[HSE06] baddeleyite-type HfO2, substitutional zirconium impurity at the hafnium site complexed with a vacancy on the oxygen sublattice (Zr_{Hf}–V_{O}), 4-fold Hf-coordinated O site, mean distance 2.20 Å, total magnetic moment 1 μB for q = +1 and 0 μB for q = 0, metastable configuration for q = +1 (remark: such energies were too low in their lab check): Eem^vert (e⁻ capture, initial q = +1) = 1.10 eV, vertical optical transition energy for electron ionization at q = 0 = 3.05 eV
[HSE06] alpha-Al2O3 (space group R-3c, no. 167), rhodium at an interstitial site (Rh_{i}), μ_tot(q = 0) = 1 μB, μ_tot(q = -1) = 0 μB (remark: such energies were too low in their lab check): Eem^vert (e⁻ capture, initial q = 0) = 0.41 eV, vertical optical transition energy for electron ionization at q = -1 = 4.24 eV, vertical photoluminescence energy for hole capture at charge -1 = 3.88 eV, vertical optical ionization energy, hole to the valence band, initial charge state 0 = 7.70 eV
[HSE06] α-quartz SiO2 (space group P3221), Ir on Si's site, net spin 1 μB at charge +2 and 0 μB at charge +1 (remark: such energies were too low in their lab check): Eem^vert (e⁻ capture, initial q = +2) = 6.51 eV, vertical optical ionization energy, hole to the valence band, initial charge state +2 = 1.31 eV
[DD-r²SCAN] diamond cubic Si (space group Fd-3m), Re on Si's site, net spin 1 μB at charge 0 and 0 μB at charge -1 (remark: such values missed their lab check): Eem^vert (e⁻ capture, initial q = 0) = 0.65 eV, vertical optical transition energy for electron ionization at q = -1 = 0.76 eV, vertical photoluminescence energy for hole capture at charge -1 = 0.39 eV, vertical optical ionization energy, hole to the valence band, initial charge state 0 = 0.49 eV
[HSE06] monoclinic ZrO2 (space group P21/c), S on O's site, on the O site with 3 Zr neighbours at a mean 2.09 Å, net spin 0 μB at charge +6 and 1 μB at charge +5, in a metastable form at charge +6 (remark: it has rearranged away from the named sites; one charge is never the lowest (negative U); an unsure charge correction; such energies were too low in their lab check): Eem^vert (e⁻ capture, initial q = +6) = 0.87 eV
[r2SCAN] beta-Si3N4 (space group P63/m), Nb on Si's site, net spin 0 μB at charge +1 and 1 μB at charge 0 (remark: such energies were too low in their lab check): Eem^vert (e⁻ capture, initial q = +1) = 2.26 eV, vertical optical transition energy for electron ionization at q = 0 = 3.63 eV, vertical photoluminescence energy for hole capture at charge 0 = 1.36 eV, vertical optical ionization energy, hole to the valence band, initial charge state +1 = 2.73 eV
[HISS] 4H-SiC (space group P63mc), vacancy of Si next to a vacancy of Si, on the hexagonal site of Si and the hexagonal site of Si, net spin 6 μB at charge -2 and 5 μB at charge -3, in a metastable form at charge -2 (remark: the same atoms are lower as another defect; the spin is unsure; the pair isn't bound at some charges; such values missed their lab check): Eem^vert (e⁻ capture, initial q = -2) = 0.90 eV, vertical optical transition energy for electron ionization at q = -3 = 1.59 eV, vertical photoluminescence energy for hole capture at charge -3 = 2.09 eV, vertical optical ionization energy, hole to the valence band, initial charge state -2 = 2.79 eV
[DD-r²SCAN] wurtzite GaN (space group P63mc), Si on Ga's site next to a vacancy of N, net spin 1 μB at charge +3 and 0 μB at charge +2, in a metastable form at charge +2 (remark: one charge is never the lowest (negative U); the pair isn't bound at some charges; such values missed their lab check): Eem^vert (e⁻ capture, initial q = +3) = 1.97 eV, vertical optical ionization energy, hole to the valence band, initial charge state +3 = 1.72 eV
[r2SCAN] beta-Ga2O3 (space group C2/m, no. 12), vacancy on the oxygen sublattice (V_{O}), 3-fold Ga-coordinated O site, mean distance 1.87 Å, total magnetic moment 1 μB for q = +1 and 0 μB for q = 0, metastable configuration for q = +1 (remark: one charge is never the lowest (negative U); such energies were too low in their lab check): Eem^vert (e⁻ capture, initial q = +1) = 0.60 eV, vertical optical transition energy for electron ionization at q = 0 = 2.96 eV